First-principles data

| Compound | Symmetry | System | Theory | Remark | Result |
|---|---|---|---|---|---|
| reaction of adsorbed PtF6 with adsorbed SiI3 to give adsorbed PtF5 and SiFI3 on silicon-terminated PtSi(011) (lattice constants b < a < c) | - | - | rev-vdW-DF2 | this method puts whole depositions too far uphill; a pose with a barely broken bond is lower | ΔEr (each adsorbed species calculated separately) -1.01 eV |
| isolated slab of 12 cation layers cleaved from bulk α-Al2O3 (corundum, R-3c) along the (10-10) plane | - | top and bottom surfaces each with 9 H2O added per 62 Å², Miller indices of the 4.8 × 4.8 × 13.0 Å cell | LDA on r²SCAN+rVV10 geometries | the same calculation in r2SCAN+rVV10 missed its lab check | γ_surf (mean of both faces, relative to the crystal and free H2O at 0 K) -1.60 J m⁻²; mean H2O uptake energy per molecule, relative to the adsorbate-free film (negative if downhill) -1.793 eV |
| gaseous TaF4(NHtBu) | - | - | PBE0-D3(BJ) | - | dipole moment μ 3.57 D; highest occupied molecular orbital (HOMO) energy -8.15 eV; calculated energy difference between the LUMO and the HOMO 6.05 eV; ZPE 386.3 kJ/mol; standard molar entropy at 298 K 477 J/(mol K); harmonic wavenumber of the strongest infrared band 678 1/cm |
| hexagonal Lu5Si3C | #193 | DFT-r2SCAN optimised crystal structure | r²SCAN + SOC + Boltzmann transport with a constant relaxation time | the same calculation in r2SCAN missed its lab check on Hall coefficients for a constant mean free path; a component's sign depends on the scattering that is assumed; so anisotropic that a polycrystal's value can lie far from the mean | ordinary low-field Hall coefficient RH for B ∥ a at 295 K (negative for electrons) 10.7 ×10⁻¹⁰ m³/C; ordinary Hall coefficient R0 in the low-field limit (T = 295 K, H ∥ c, negative for electrons) -2.36 ×10⁻¹⁰ m³/C; direction-averaged ordinary low-field Hall coefficient RH at 295 K (negative for electrons) 6.37 ×10⁻¹⁰ m³/C |
| SiIN(C(CH3)(NCH3))(CH3)* → Me-amd* + SiI* on the Si-terminated NiSi2(111) surface | - | Me-amd: N,N'-dimethylacetamidinate | rev-vdW-DF2 | not checked against measurements | ΔEr (each adsorbed species calculated separately) 0.01 eV |
| unsupported 8-cation-layer (011) slab cleaved from ferroelectric o-HfO2 (Pca21) | - | polar axis: c, biaxial strain: +1.5%, adsorbates: none | one-shot HSE06 on r²SCAN+rVV10 orbitals and geometries | not checked against measurements; it may have no barrier to the lower form; only metastable; the k-mesh can miss a band edge | ionization potential (IP) on the positive-polarization side 5.46 eV; ionization potential of the negatively polarized surface 7.18 eV; electron affinity (positive polarization face) 1.55 eV; electron affinity of the negative polar surface 3.27 eV; calculated bandgap energy (counting any surface states) 3.91 eV |
| tetragonal ordered Ge0.25Si0.75 | #115 | Au-for-Ge substitution (AuGe), alloy with an ordered atomic arrangement | HSE | this method missed its lab check on levels | E_ZPL (hole capture, initial charge -1) 0.55 eV; Franck–Condon relaxation energy on hole trapping by the -1 charge state 0.13 eV; average phonon energy ⟨ħω⟩ for hole trapping at a defect of charge -1 31 meV; Huang–Rhys factor S (lower bound, hole capture, q = -1) 4.0; classical energy barrier for hole capture by multiphonon emission at charge -1 0.35 eV; Eem (radiative h⁺ capture, initial charge -1) 0.42 eV |
| a-SiO2 in the dried state (surface concentration of free OH: 1.4/nm²) with Si sites that are strained and exposed | - | reaction [C4H9S]* + MoCl5 → Cl* + [C4H9S]MoCl4 at a full inhibitor layer of butanethiol (bound by BuSH → C4H9S* + H*; 0.7 per nm²), 1.45 nm² supercell, gas pressure 10 Pa | transition-state theory on optB88-vdW//r²SCAN+rVV10 | not checked against measurements; an unconfirmed saddle; one patch of a glass that a learned potential made; the slab has a lower form; with estimated vibrations | activation energy of the reaction from the adsorbed state, from the local Arrhenius slope at 400 °C 0.98 eV; log10 of the forward rate constant from the adsorbed state (s⁻¹) at 400 °C 5.9; log10(k_rev/s⁻¹) at 400 °C 5.6; log10 of the reactive sticking coefficient at 400 °C -5.8 |
| rutile-type TiO2 with 2 substitutional Sc on the Ti sublattice and 1 vacancy on the O sublattice per 8-formula-unit cell | - | (110) film with in-plane lattice fixed to SnO2, most favorable arrangement found, space group Cm, No. 8 | GGA-PBEsol | not checked against measurements; for one orientation of the dopants | lowest zone-center optical phonon frequency of the 23-atom cell without LO-TO splitting 88 1/cm; ω_max(Γ) (optical modes, 23-atom cell, no LO-TO splitting) 788 1/cm |
| bare Mo(110) | - | reaction Hf(MeCp)2Me(OMe) → Hf(MeCp)2(OMe)* + Me* (Hf(MeCp)2Me(OMe) = methoxo(methyl)bis(methylcyclopentadienyl)hafnium), 1.12 nm² cell | r²SCAN+rVV10 | this method missed its lab check on barriers | energy of the transition state with respect to the separated reactants -1.80 eV |
| SiHI* → SiH* + I* on the Si-terminated tetragonal MoSi2(112) surface | - | - | optB88-vdW//rev-vdW-DF2 | not checked against measurements; the surface itself rearranges | ΔEr (each adsorbed species calculated separately) -0.25 eV |
| amorphous In-Ga-Zn oxide (In:Ga:Zn = 10:1:1) | - | O atom (bonded to 3 In and 1 Ga; 3.21 Å from the defect) at interstitial H (charge +1; as a hydroxyl; nearest metals In at 2.6 Å, In at 2.7 Å, In at 2.7 Å, Ga at 2.9 Å and In at 3.0 Å) | r²SCAN | not checked against measurements; a learned potential made the glass; without the cell's charged background, about 0.2 eV higher per unit of positive charge; with the core hole its sign may differ | initial-state O 1s core-level binding energy shift relative to the O average in the defect-free film 0.76 eV; initial-state O 1s core-level shift (CLS) from the same atom's binding energy in the pristine structure 0.26 eV |
| gaseous Cu(acac)2 | - | acac: acetylacetonate | ωB97M-V//PBE0-D3(BJ) | - | electronic ground-state spin multiplicity 2 |
| the gas-phase dissociative ionization e⁻ + AsHCl2 → AsHCl + Cl⁺ + 2 e⁻ | - | - | r²SCAN-D4//ωB97X-D3(BJ) | not checked against measurements | thermochemical threshold at 0 K 16.19 eV |
| Mo(NH)(PF3)3(ad) → MoN(PF3)3(ad) + H(ad) on β-Mo2N(001) (Mo/N-terminated) | - | - | rev-vdW-DF2 | this method puts whole depositions too far uphill; the program warned about an electronic state | ΔEr (each adsorbed species calculated separately) 0.28 eV |
| amorphous Si3N4 with 4.3×10¹⁴ cm⁻² NH2 and 4.3×10¹⁴ cm⁻² NH | - | tricarbonyl(2,3-dimethylbutadiene)ruthenium adsorbed on a full inhibitor layer of acetylacetone (enol) (bound by Hacac + NH2* → C5H7O2* + NH3; 3.4 per nm²), 1.16 nm² supercell, gas pressure 10 Pa | transition-state theory on optB88-vdW//r²SCAN+rVV10 | not checked against measurements; one patch of a glass that a learned potential made; the slab has a lower form; with estimated vibrations | log10 of the equilibrium fractional coverage by the intact molecule at 250 °C, ignoring reactions -7.9 |